DFT results

Calculations on mercury at the Σ7 (321)[1̄11] symmetric tilt grain boundary in fcc aluminum (solute coverage of one atom per 1.19 nm²) with DFT (r2SCAN) (remark: not checked against measurements) yield a free-surface segregation energy from a substitutional site in bulk Al (negative if bound) (solute at its most stable site on either fracture surface) of -1.11 eV.
With DFT (r2SCAN), we obtain for Si at the coincidence interface of Al(111) with Ti-terminated TiN(111) (one solute atom per 0.90 nm², matched at 13:12 surface cells, rotated by 16.1°, TiN strained by -1.7% and -1.7%) (remark: not checked against measurements; an idealized interface, with no sites tried inside the TiN; the fracture surfaces are metastable; the conductor would break within itself first) a free-surface segregation energy from a substitutional site in bulk Al (negative if bound) (solute on the TiN fracture surface) of -0.97 eV.